{"formula": "oxidation of the Si-Si bond of SiH₂-Si by peracetic acid with HF in water, on an edge of a ten-atom silicon cage capped with H as on a (100) face (cluster model)", "case": "stepwise oxidation by 1 molar preassociated etchant with 3 added explicit waters", "xc": "ωB97M-V/SMD//B3LYP-D4", "remark": "this method missed its lab check; the change with temperature is unreliable", "Gibbs free energy of activation ΔG‡ at 80 °C for the greatest climb from the reactants or any previously reached minimum [kJ mol⁻¹]": 131.2, "log10 of the pseudo-first-order Eyring rate constant per bond in s⁻¹ at 80 °C and 1 mol/L preassociated etchant": -6.5}
{"formula": "amorphous ternary oxide containing gallium and zinc in a mole ratio of 2 to 1", "case": "Ga atom (bonded to 4 O; 3.54 Å from the defect) at interstitial H (charge -1; as H on metal; nearest metals Ga at 1.5 Å, Ga at 3.3 Å, Zn at 3.3 Å, Ga at 3.3 Å and Ga at 3.4 Å)", "xc": "HSE06 on r2SCAN geometries", "remark": "such values missed their lab check; a learned potential made the glass; usually not the lowest form at this charge; includes a lasting rearrangement of the glass", "⁷¹Ga quadrupolar coupling constant C_Q [MHz]": 11.0}
{"formula": "reaction Ni(CH2CHCH2)(Cp)* → Ni(CH2CHCH2)* + (Cp)* on Ni-terminated δ-Ni2Si(100) (axes b < a < c) precovered with 4.8 I per nm²", "case": "periodic surface cell of 1.05 square nanometres", "xc": "RPBE//rev-vdW-DF2", "remark": "the layer rearranges into a higher form than its reference, and a lower one may exist", "transition-state level on the energy profile, with the gas-phase reactant as zero [eV]": 2.79}
{"formula": "monoclinic HfO2", "sg": "P21/c", "case": "La on Hf's site next to W on Hf's site, charge 0, spin 1/2, about C1 symmetry, nucleus: W with 7 O at 1.92 to 2.23 Å, part of the defect and with the most spin", "xc": "HSE06", "remark": "transition-metal guests' couplings missed their lab check; much of the isotropic part may be the PAW potential's error; the PAW potential made test molecules' isotropic parts too large; the orbital term is left out, and may be large; the isotropic part lacks core polarization; in a test radical the isotropic part was over 25% off the all-electron value", "isotropic hyperfine parameter a for ¹⁸³W [MHz]": -177}
{"formula": "Si(111), with one OH on each top Si atom", "case": "band of the O-H stretch of OH bonded to Si (5 modes per cell) at the reacting site before the step O-H* + SiMe3(NMe2) → O-SiMe3* + HNMe2, 1.2 nm² cell", "xc": "PBEsol", "remark": "an idealized termination", "harmonic freq. (intensity-weighted avg.) [cm^-1]": 3664}
{"formula": "molybdenum (Mo)", "sg": "Im3̄m", "case": "F-N pair (F off-centre on a vacant Mo site and interstitial N), 108-site supercell, F–N distance 2.66 Å, no shared host neighbors, F coordinated by 4 Mo and N by 5 Mo", "xc": "r²SCAN", "shortest nitrogen-molybdenum distance [Å]": 1.92}
{"formula": "substoichiometric polar Pca2_1 ZrO₂ with uncompensated oxygen vacancies occupying 1.56% of the O sublattice", "case": "(001) thin film, ε_biaxial = -2%, Zr₃₂O₆₃ supercell, coherent switching by interchange of the polar and spacer layers", "xc": "HSE06 on r2SCAN+rVV10 geometries", "computed band gap E_g (at the transition state) [eV]": 2.27}
{"formula": "the transition state in the aqueous cleavage of the Zn-O bond of Zn(OH)(H2O)2-OSn(OH)3 (a cluster model of an oxide of In, Ga, Zn or Sn, such as IGZO or ITO) by OH⁻", "case": "3 further explicit waters, etchant at 1 mol/L, hydrolysis; at this point: Zn-O forms and Zn-O breaks", "xc": "B3LYP-D4/C-PCM", "Zn–O(leaving group) distance [Å]": 2.632, "magnitude of the imaginary vibrational frequency [cm^-1]": 85, "forming Zn–O bond distance [Å]": 2.181, "bond angle between the attacking and departing groups [degrees]": 63}
{"formula": "amorphous ternary oxide containing indium and gallium in a mole ratio of 3 to 1", "case": "O atom (bonded to 2 In and 1 Ga; 2.93 Å from the defect) at an O vacancy (charge +2; the missing O was bonded to 2 In and 2 Ga; nearest metals Ga at 2.0 Å, Ga at 2.1 Å, In at 2.6 Å, In at 2.7 Å and In at 3.6 Å)", "xc": "HSE06 on r2SCAN geometries", "remark": "such values missed their lab check; a learned potential made the glass", "¹⁷O QCC (C_Q) [MHz]": 6.21}
{"formula": "amorphous 1:4:1 indium-gallium-zinc oxide", "case": "Ga atom (with a share of the trapped electrons; neighbours O at 1.88, 1.92 and 2.06 Å; nearest metal Ga at 2.47 Å; 1.7 Å from the defect) at an O vacancy holding one H (charge -1; as H on metal; the missing O was bonded to 2 Ga and 1 Zn; nearest metals Ga at 1.3 Å, Ga at 1.7 Å, Zn at 2.1 Å, Ga at 3.0 Å and Ga at 3.5 Å)", "xc": "LAK on r2SCAN geometries", "remark": "such values missed their lab check; a learned potential made the glass; metals trap two of the electrons, and in HSE06 such forms are almost never as stable as charge +1", "⁷¹Ga quadrupolar coupling constant C_Q [MHz]": -32.5, "quadrupolar asymmetry parameter η_Q": 0.65}
{"formula": "Er_Al substitutional defect at the 180° DW on (112̄0) in wz-AlN", "case": "armchair 180° wall, charge state 0, A = 107 Å² per defect, wall moved as a whole and held flat", "xc": "r2SCAN+rVV10", "remark": "not checked against measurements", "domain-wall step barrier through the defect, easier direction [eV]": 1.851, "activation energy of the single wall step that crosses the defect, taken in the harder direction [eV]": 1.851, "overall activation energy for the domain wall to cross the defect, easier direction [eV]": 2.159, "overall barrier to wall passage through the defect, higher-barrier direction [eV]": 2.159, "pristine-wall migration barrier for the same area of wall [eV]": 2.042}
{"formula": "gas-phase abstraction Pt(MeCp)(CH3)3 + CF3 → Pt(MeCp)(CH2)(CH3)2 + CHF3", "xc": "r2SCAN-D4//ωB97X-D3(BJ)", "remark": "the same calculation in ωB97M-V missed its lab check on activation energies", "ΔH‡(298 K) relative to separated reactants on the doublet surface [kJ mol⁻¹]": 2.0}
{"formula": "4H-silicon carbide", "case": "S substitutional on Si (S_Si), 4H polytype, charge 0, Cs symmetry, local vibrational mode: the 4th highest of 4 found about its light atoms, mostly of atoms other than the defect's S, in a phonon gap", "xc": "r²SCAN", "remark": "its lab check passed, but had no case like this", "harmonic frequency [cm^-1]": 693}
{"formula": "bare Ru(0001)", "case": "band of the antisymmetric Ru-N stretch of NH2 bonded to two Ru (2 modes per cell) at the reacting site after the step N2H4 → NH2* + NH2* (N2H4 dissociates at its N-N bond), 1.0 nm² cell", "xc": "r2SCAN+rVV10", "remark": "such values missed their lab check in r2SCAN+rVV10; the product may have lower forms", "harmonic freq. (intensity-weighted avg.) [cm^-1]": 334, "harmonic wavenumber with deuterium substituted for hydrogen [cm^-1]": 312}
{"formula": "polar orthorhombic (Pca21) Hf0.75Zr0.25O2 with Y on 12.5% of the cation sites and compensating vacancies on 3.12% of the O sites", "case": "stress-free, one quasi-random Hf21Zr7Y4O62 cell, uniform polarization reversal through the tetragonal structure", "xc": "r2SCAN+rVV10", "mean anion shift relative to the cation sublattice [Å]": 0.406, "path-averaged Z* per anion [e]": -2.00}
{"formula": "vitreous Na₂Si₂O₅", "case": "one triplet O2 molecule, most stable site in a single supercell, center 2.87 Å from the nearest unperturbed host atom, shortest guest–host distance d(O–Na) = 2.55 Å, static", "xc": "r2SCAN+rVV10", "remark": "a learned potential made the glass; bonds of the glass change; the search can miss sites where the gas takes an electron or reacts", "highest harmonic frequency of the guest (host atoms fixed) [cm^-1]": 1570, "2nd highest harmonic normal-mode frequency of the gas species with the glass network fixed [cm^-1]": 130, "3rd highest harmonic vibrational wavenumber of the guest in the rigid glass [cm^-1]": 120, "4th highest harmonic vibrational wavenumber of the guest in the rigid glass [cm^-1]": 80, "5th highest harmonic vibrational wavenumber of the guest in the rigid glass [cm^-1]": 50, "6th highest harmonic vibrational wavenumber of the guest in the rigid glass [cm^-1]": 50}